| Formula | Space group | Theory | Remark | Result | measured |
|---|---|---|---|---|---|
| PbFeO2 | P4/mmm | SevenNet-l3i5 (machine-learned potential) | doubtful: it relaxed to a cell whose proportions differ from the given one's by over 8% | elastic tensor component C44 22.13 GPa; Hill-averaged Poisson ratio 0.377; isotropic aggregate V_P 4.460 km/s; aggregate shear-wave velocity V_S 1.983 km/s; elastic Debye temperature θ_D 270.5 K | - |
| tetragonal ordered Hf0.5Zr0.5Ge0.5Si0.5S4 | No. 82 | MACE-MPA-0 (machine-learned potential) | - | elastic tensor component C44 24.10 GPa; Hill-averaged Poisson ratio 0.342; isotropic aggregate V_P 5.437 km/s; aggregate shear-wave velocity V_S 2.667 km/s; elastic Debye temperature θ_D 334.1 K | - |
| tetragonal MnFeNi6 | No. 123 | PET-OMat-S (machine-learned potential) | - | elastic tensor component C44 133.7 GPa | - |
| tetragonal BaMg4Si3 | No. 123 | SevenNet-l3i5 (machine-learned potential) | - | elastic tensor component C44 22.69 GPa; Hill-averaged Poisson ratio 0.308; isotropic aggregate V_P 5.328 km/s; aggregate shear-wave velocity V_S 2.805 km/s; elastic Debye temperature θ_D 328.1 K | - |
| hexagonal Mg4PI5 | No. 189 | PET-OMAD-S (machine-learned potential) | - | elastic tensor component C44 14.31 GPa; Hill-averaged Poisson ratio 0.365 | - |
| Ga3PAs2 | P3m1 | PET-OMat-S (machine-learned potential) | - | elastic tensor component C44 35.97 GPa | - |
| trigonal Cd3Hg3S5Se | No. 156 | PBEsol | - | elastic tensor component C44 13.46 GPa; Hill-averaged Poisson ratio 0.376; isotropic aggregate V_P 3.552 km/s; aggregate shear-wave velocity V_S 1.583 km/s; elastic Debye temperature θ_D 180.1 K | - |
| tetragonal SiHfCN | No. 123 | MACE-MPA-0 (machine-learned potential) | - | elastic tensor component C44 66.17 GPa | - |
| hexagonal Na3As | No. 194 | PET-OMat-S (machine-learned potential) | - | elastic tensor component C44 8.78 GPa; Hill-averaged Poisson ratio 0.252; isotropic aggregate V_P 3.994 km/s; aggregate shear-wave velocity V_S 2.301 km/s; elastic Debye temperature θ_D 258.4 K | - |
| Au | Fm-3m | PBEsol | - | elastic tensor component C44 37.68 GPa; Hill-averaged Poisson ratio 0.430; isotropic aggregate V_P 3.313 km/s; aggregate shear-wave velocity V_S 1.157 km/s; elastic Debye temperature θ_D 151.5 K | C44 42 GPa (cubic, single crystal, 296.5 K), Poisson's ratio 0.44 (293 K), longitudinal speed of sound 3240 m/s (293 K, hard drawn), transverse speed of sound 1190 m/s (fcc), Debye temperature 164 K (calorimetric, low temperature) |
| CuAu-ordered CuInS2 | - | PBEsol | doubtful | elastic tensor component C44 35.01 GPa; Hill-averaged Poisson ratio 0.346; isotropic aggregate V_P 4.761 km/s; aggregate shear-wave velocity V_S 2.310 km/s; elastic Debye temperature θ_D 281.1 K | CuInS2 (chalcopyrite, I-42d): Debye temperature 264 K |
| tetragonal MnPdNi6 | No. 123 | MACE-MPA-0 (machine-learned potential) | - | elastic tensor component C44 118.1 GPa | - |
| Li2TaAsO6 | R-3 | MACE-MPA-0+D3(BJ) (machine-learned potential) | - | elastic tensor component C44 134.2 GPa | - |
| tetragonal ordered MgS0.4Se0.4Te0.2 | No. 119 | PET-OMAD-S+D3(BJ) (machine-learned potential) | - | elastic tensor component C44 19.12 GPa | - |
| tetragonal ordered Sn0.5Ge0.5S2 | No. 82 | PET-OMAD-S (machine-learned potential) | - | elastic tensor component C44 17.90 GPa | - |
| cubic NiSi2 | No. 225 | PBEsol | - | elastic tensor component C44 75.84 GPa; Hill-averaged Poisson ratio 0.352; isotropic aggregate V_P 6.844 km/s; aggregate shear-wave velocity V_S 3.274 km/s; elastic Debye temperature θ_D 465.6 K | - |